compound & space group & method & remark & heat of formation [eV/atom] \\
\hline
NiRh2Sn & Fm-3m & revPBE & doubtful: it includes the strain energy of another functional's geometry & -0.18 \\
Ba₂ZrSnO₆ & P4/mmm, no. 123 & PBE & doubtful: it includes the strain energy of another functional's geometry & -2.67 \\
SnGe₃SeSTe₂ & Pm, no. 6 & PBE & - & -0.19 \\
Sn₂Zn₃O₅ & R3m, no. 160 & r2SCAN & doubtful: it includes the strain energy of another functional's geometry & -1.30 \\